Calculated properties

compound, symmetry, theory, real permittivity ε′ at 633 nm, imaginary part of the dielectric constant at a wavelength of 633 nm
Ce₂MnN₃, Immm, r2SCAN meta-GGA, 12, 10
Ca3Pt2Sn4, C2/m, r2SCAN meta-GGA, 0.30, 13
Zr₃Te, P4/mmm, r2SCAN meta-GGA, 1.9, 21
Sr₂Rh₁₂Si₇, P6̄, r2SCAN meta-GGA, -1.6, 22
Mg₂Pt₂Zn, Immm, r2SCAN meta-GGA, -1.9, 9.4
Ta2WMo, P4/mmm, r2SCAN meta-GGA, -3.2, 15
Ba₂Pt₆SnGe, C2/m, r2SCAN meta-GGA, 0.32, 20
Ba₂ZnGe₃, P6₃/mmc, r2SCAN meta-GGA, 5.5, 17